When C on O's site next to interstitial H in bixbyite In2O3 (Ia-3) (net spin 1 μB at charge +2 and 0 μB at charge +1) is calculated with HISS (remark: it has rearranged away from the named sites; one charge is never the lowest (negative U); the host also self-traps holes; such barriers missed their lab check, and real ones can be far lower), the E_b,p (classical, CC diagram, q = +1 before capture) is 0.72 eV and the Marcus barrier for hole capture in charge state +1 is 0.49 eV. We ran harmonic transition-state theory on optB88-vdW//rev-vdW-DF2 on the decomposition of *CHCC to *CH and *C2 over ScSi(010) terminated by both Sc and Si (lattice constants c < a < b) (remark: the same calculation in rev-vdW-DF2 missed its lab check on barriers) and found that its log10 of the forward rate coefficient in s⁻¹ at 200 °C is -1.9, its log10 of the forward rate coefficient in s⁻¹ at 300 °C is 0.6, its log10 of the forward rate coefficient in s⁻¹ at 400 °C is 2.4 and its log10 of the reverse rate coefficient in s⁻¹ per surface site at 300 °C, for unit coverages of the reacting species is 2.7. We ran RPBE//rev-vdW-DF2 on COOH* on p-cymene-precovered Ru(0001) (0.6 cymene/nm²) (1.59 nm² cell, cymene: p-cymene) (remark: the same calculation in rev-vdW-DF2 missed its lab check on clean surfaces; the clean surface's cell may differ in width) and found that its shift in adsorption energy vs. the clean surface (positive if weaker) is -0.04 eV. When the band of the Ga-O stretch of OH bonded to Ga and In (2 modes per cell) at the reacting site after the step O-GaMe2* + H2O → O-GaMe(OH)* + CH4 (earlier: GaMe3 binds at O-H and loses Me as CH4) on OH-terminated amorphous InGaZnO4 (6.9 OH nm⁻²) (1.2 nm² supercell) is calculated with rev-vdW-DF2 (remark: one small patch, and a learned potential made the glass; the product may have lower forms), the mean bond distance of the stretching bonds is 1.920 Å. When the Ba_Hf–Ti_Hf complex in monoclinic HfO2 (P2_1/c, No. 14) (charge -1, spin 1/2, about C1 symmetry, nucleus: Hf with 7 O at 2.01 to 2.32 Å, 2.11 Å from the atom with the most spin) is calculated with r2SCAN on HSE06 geometries (remark: this charge is never the stable one), the N↑ − N↓ in the atom's Voronoi cell is -0.004 electrons. We ran HSE06 on r2SCAN geometries on an O atom (bonded to 2 In, 1 Ga and 1 Zn; 3.08 Å from the defect) at an O vacancy holding one H (charge -1; as H on metal; the missing O was bonded to 2 In and 1 Ga; nearest metals In at 1.9 Å, Ga at 1.9 Å, In at 2.4 Å, Zn at 2.6 Å and Zn at 3.3 Å) in amorphous indium gallium zinc oxide with an atomic ratio of In:Ga:Zn = 2:1:3 (remark: such values missed their lab check; a learned potential made the glass; it may ionize in a larger cell; metals trap two of the electrons, and in HSE06 such forms are almost never as stable as charge +1) and found that its C_Q(¹⁷O) is 3.76 MHz. When Ir_Mg in rutile MgF2 (P4_2/mnm, No. 136) (Δμ_i = 0 for all elements, relative to the elemental phases) is calculated with r2SCAN with HSE06 band edges (remark: not checked against measurements), the formation energy (E_F = E_g/2) is 8.88 eV and the favored charge state for the Fermi level at the gap center is 1 e. When Cd_Zn in ordered Mg0.5Zn0.5O (Pmc2_1, No. 26) (ordered alloy, under the most favorable growth conditions for the defect, Δμ_Cd = 0 eV and Δμ_Zn = -0.77 eV relative to the elemental phases) is calculated with r2SCAN with HSE06 band edges (remark: the host itself is unstable; the chemical potentials are unsure; not checked against measurements), the formation energy at the VBM for charge state 0 is 0.38 eV and the formation energy (E_F = E_g/2) is 0.38 eV. We ran r2SCAN+rVV10 on one He atom in Si30B8O72 glass (a borosilicate with cation ratio B:Si = 4:15) (most stable site in a single supercell, center 2.92 Å from the nearest unperturbed host atom, shortest guest–host distance d(He–O) = 2.93 Å, static) (remark: the glass is a bond-switching model) and found that its net Bader charge of the helium atom is -0.01 e, its largest single-atom displacement of the glass network is 0.02 Å and its glass deformation energy E_def is 0.00 eV. When the gas-phase dissociation Ta(NMe2)2⁺ → Ta(NMe2) + NMe2⁺ (rearranged) is calculated with ωB97M-V//ωB97X-D3(BJ) (remark: not checked against measurements; a ground state's spin is unsure; spin-contaminated), the dissociation energy at 0 K is 3.86 eV. We ran PBEsol ΔSCF on r2SCAN+rVV10 geometries on a Zn atom (in C2H5Zn; bonded to C, and to N of the surface) of the adsorbed product of the step ZnEt2 → ZnEt* + Et* on bare AlN(10-10) (coverage 1.08 per nm²) (remark: not checked against measurements; the product may have lower forms) and found that its core-level shift ΔE_B of Zn 2p3/2 referenced to Zn bonded to 2 C in isolated DEZ molecules is -0.93 eV. When a Ga atom (bonded to 6 O; 3.47 Å from the defect) at an O vacancy with one H 2.9 Å away (charge -1; as H on metal; the missing O was bonded to 3 Ga; the metals nearest to the vacant site are Ga at 1.3 Å, Ga at 1.6 Å, Ga at 2.6 Å, Ga at 3.5 Å and Ga at 3.5 Å) in non-crystalline Ga2O3 is calculated with LAK on r2SCAN geometries (remark: such values missed their lab check; a learned potential made the glass; metals trap two of the electrons), the ⁷¹Ga QCC (C_Q) is -7.6 MHz. When the reaction chd* → cyclo[CH2CHCHCHCHCH]* + H* on Rh(111) precovered with 1.9 acac per nm² (1.57 nm² cell, acac: acetylacetonate, chd: 1,3-cyclohexadiene) is calculated with r2SCAN+rVV10//rev-vdW-DF2 (remark: the same calculation in rev-vdW-DF2 missed its lab check on clean surfaces' barriers; the slab's lower magnetic state isn't used), the transition-state energy relative to the adsorbed reactant is 0.15 eV. We ran LAK on r2SCAN geometries on an O atom (bonded to 2 In and 2 Zn; 3.31 Å from the defect) at interstitial H (charge -1; as a hydroxyl; nearest metals Zn at 2.4 Å, In at 2.5 Å, Zn at 2.6 Å, In at 2.8 Å and In at 3.1 Å) in amorphous ternary oxide containing indium and zinc in a mole ratio of 2 to 1 (remark: such values missed their lab check; a learned potential made the glass; metals trap two of the electrons, and in HSE06 such forms are almost never as stable as charge +1; includes a lasting rearrangement of the glass) and found that its C_Q(¹⁷O) is 2.09 MHz. When C on Al's site next to La on Al's site in alpha-Al2O3 (R-3c) (charge -2, spin 1/2, about C1 symmetry, nucleus: O with 3 Al at 1.77 to 1.83 Å, 2.43 Å from the atom with the most spin) is calculated with hybrid DFT (HSE06), the isotropic hyperfine parameter a for ¹⁷O is -50.2 MHz, the A_dip(¹⁷O) (A∥ = A_iso + 2A_dip) is -9.44 MHz, the nuclear quadrupole coupling constant of ¹⁷O is 3.52 MHz, the η_EFG is 0.63, the N↑ − N↓ in the atom's Voronoi cell is 0.058 electrons and the local s-channel spin population (PAW-sphere projection) is 0.006 electrons. We ran DD-PBE0 on HSE06 geometries on the Cl_C–Ti_Si complex in 4H-SiC (4H polytype, charge 0, spin 1/2, on the quasi-cubic site of C and the quasi-cubic site of Si, about Cs symmetry, nucleus: Si with 4 C at 1.84 to 1.94 Å, 2.7 Å from the atom with the most spin, mean of 2 alike) (remark: the ground state is unsure) and found that its N↑ − N↓ in the atom's Voronoi cell is 0.020 electrons. When an O atom (bonded to 1 Ga and 2 Zn; 2.64 Å from the defect) at an O vacancy (charge 0; the missing O was bonded to 1 Ga and 3 Zn; nearest metals Ga at 1.4 Å, Zn at 1.6 Å, Zn at 2.2 Å, Zn at 2.3 Å and Zn at 3.2 Å) in amorphous ternary oxide containing gallium and zinc in a mole ratio of 1 to 2 is calculated with DFT (r2SCAN) (remark: not checked against measurements; a learned potential made the glass; with the core hole its sign may differ), the O 1s XPS binding energy shift (initial-state approximation) referenced to the mean of all O sites in the defect-free film is -0.30 eV and the change in the atom's initial-state O 1s binding energy on introducing the defect is 0.30 eV. We ran rev-vdW-DF2 on PtF6* ⟶ PtF5* + F* on a 5.7 nm⁻² Cl-precovered, Si-terminated PtSi(011) surface (b < a < c) (1.58 nm² surface supercell) (remark: this method missed its lab check on clean surfaces' barriers; the surface itself rearranges; the layer rearranges into a higher form than its reference, and a lower one may exist; any barrier to entering the layer is left out; no saddle, as the path falls straight to the products; further bonds break past the saddle) and found that its apparent barrier along the proposed path, referenced to the gas-phase reactant is -4.21 eV. We ran r2SCAN+rVV10 on the band of the antisymmetric C-H stretch of CH3 bonded to N (the lower in wavenumber of 2 such; 7 modes per cell) at the reacting site after the step Mg-O-H* + Hf(NMe2)4 → Mg-O-Hf(NMe2)3* + HNMe2 (earlier: MgCp2 binds at O-H and loses Cp as CpH, then H2O replaces the grafted group's Cp with OH, releasing CpH) on alpha-cristobalite SiO2 (101) surface carrying 4.9 × 10¹⁴ single silanols/cm² (1.6 nm² supercell) (remark: the product may have lower forms) and found that its mean bond distance of the stretching bonds is 1.101 Å and its axial component of the bond's Cartesian interatomic force constant is 27.5 eV/Å². We ran RPBE-D3//r2SCAN+rVV10 on RuO4 on 1 ML Cl-capped Si(111) (one Cl atop each top Si) (coverage 0.87 per nm², reacted: split into RuO2Cl (with Cl from the surface, on Si) and 2 × O (on Si), 2 Ru-O bonds opened) (remark: not checked against measurements; other products may be lower) and found that its E_ads for reactive adsorption from the gas phase (negative if exothermic) is -3.68 eV. When pyridine adsorbed on GaN(0001), with three F for every four top Ga atoms (intact molecule, surface coverage 0.95 nm^-2) is calculated with HSE06-D3//r2SCAN+rVV10 (remark: not checked against measurements; the slab has an unscreened polarization field; a bond of the surface opens), the electronic adsorption energy ΔE_ads, exothermic negative is -2.19 eV. We ran DFT (r2SCAN) on the near-interface indium dangling bond (backed by two phosphorus atoms and one oxygen atom) in a stack of Al2O3 on indium-terminated InP(001) (0.4 Å into the InP from interface 2, the lower cation-terminated (001) face of InP against Al2O3, total charge 0, reaction: In• + HCl → In-Cl + H) (remark: one path at one site in one model; may include a change elsewhere in the stack; not checked against measurements) and found that its reaction energy for infinitely separated reactants and products is 0.72 eV. When Pd (Fm-3m) (in shear on (111) along [-1-12], other stresses relaxed) is calculated with DFT (r2SCAN) (remark: a lower, probably false magnetic state was set aside; past the first instability in r2SCAN), the shortest Pd–Pd bond length at peak stress among bonds present in the unstrained crystal is 2.62 Å and the length of the longest original Pd–Pd bond at the stress maximum is 3.09 Å. When gaseous MoO2H(iPr-amd) (name: (N,N'-diisopropylacetamidinato)hydridodioxomolybdenum) is calculated with r2SCAN-D4//ωB97X-D3(BJ) (remark: not checked against measurements), the IE_v is 8.18 eV, the adiabatic ionization energy (AIE) including structural rearrangement of the cation is 6.31 eV, the adiabatic electron affinity (AEA) is 0.97 eV and the E(neutral) − E(anion) at the anion's equilibrium geometry is 2.05 eV. When an ordered monolayer of the phosphonic acid C18H39O3P (R-PO(OH)2 → RPO3* + H2, R = octadecyl) on clean cobalt (0001) surface (coverage 3.81 molecules nm⁻², 1 per surface cell) is calculated with r2SCAN+rVV10 on rev-vdW-DF2 geometries (remark: not checked against measurements), the reaction energy per molecule relative to the uncoated surface and gas-phase molecules (negative = favorable) is -2.39 eV and the work function of the bare surface is 5.12 eV. When ZnSe (F-43m) at a substitutional Br doping level of 6.9×10²⁰ cm⁻³ (Se-site dopant fraction x = 3.12%) (periodic charge-neutral doping, pristine r2SCAN lattice constants, SOC not included) is calculated with TASK on r2SCAN geometries (remark: not checked against measurements), the impurity scattering potential for electrons (rms matrix element times cell volume) at q = 0.55 Å⁻¹ and 1.38 eV from the conduction band edge is 23 eV Å³. When the third intermediate in the aqueous cleavage of the Si-N bond of SiF3-N(SiH3)2 (a cluster model of silicon nitride) by acetic acid (3 further explicit waters, etchant at 1 mol/L, associative path; at this point: adduct) is calculated with B3LYP-D4/C-PCM, the length of the Si–N bond to the leaving group is 1.975 Å, the d(Si–O) of the new bond is 1.637 Å and the angle θ between the newly formed bond and the bond to the leaving group (LG) is 89 deg. When a slab model of the orthorhombic Pca21 Hf0.5Zr0.5O2 (111) surface (free-standing, 6 cation layers) (polar axis c, Hf and Zr in alternate planes, with 1 × (OH⁻ added on the positive face and H⁺ added on the negative face), doped with 2 Y for Hf and 1 O vacancy per 45 Å² cell, dopants in the outermost cation layer at the polarization's positive face) is calculated with r2SCAN+rVV10 (remark: not checked against measurements; includes a lasting rearrangement of the host; sensitive to the arrangement of H; the k-mesh can miss a band edge), the IE (positive polar face) is 6.01 eV, the IE of the P⁻ face is 6.28 eV, the electron affinity (EA) on the face with positive polarisation charge is 1.61 eV, the electron affinity of the negative polar surface is 1.88 eV and the theoretical E_gap (counting any surface states) is 4.40 eV. When Mo(PhMe)2 adsorbed on Mo(110) precovered with 9.1 NH per nm² (1.75 nm² surface supercell) is calculated with rev-vdW-DF2 (remark: the layer has a lower arrangement that the search missed), the d(C_ads–Mo_surf), shortest is 2.28 Å, the longest intra-adsorbate Mo-C bond length is 2.40 Å and the length of the longest C-C bond within the adsorbed species is 1.52 Å. When a Cl atom (bonded to W, and to Ir of the surface; Cl-W 2.78 Å, Cl-surface Ir 2.38 Å) of intact adsorbed WOCl4 on bare Ir(111) surface (coverage = 0.98/nm2) is calculated with r2SCAN on r2SCAN+rVV10 geometries (remark: partly dissociated, with a bond stretched by over 18%; at best metastable, as a reacted form is lower), the Bader charge on Cl in the ground state is -0.46 e, the final-state partial charge on Cl from Bader analysis, including the charge of the core hole is 0.01 e and the ΔN_Bader of the adsorbate (core-hole state minus ground state, overestimates charge transfer) is 0.67. We ran r2SCAN on HSE06 geometries on the Cu_Zn–Si_Zn complex in wurtzite ZnO (P6_3mc, No. 186) (charge +2, spin 1/2, about C1 symmetry, nucleus: Zn with 4 O at 1.96 to 2.00 Å, 3.18 Å from the atom with the most spin) and found that its C_Q(⁶⁷Zn) is 5.57 MHz and its N↑ − N↓ in the atom's Voronoi cell is 0.009 electrons. We ran DFT (r2SCAN) on 12.5 cat% La-doped polar orthorhombic HfO2 (Pca21) with charge-compensating vacancies on 3.12% of the oxygen sites and dopants sequentially filling neighboring cation layers perpendicular to the c axis (Hf28La4O62 cell at its equilibrium lattice parameters) (remark: not checked against measurements; the polar phase is strongly distorted) and found that its VRH bulk modulus is 205 GPa and its shear modulus G (VRH) is 91 GPa.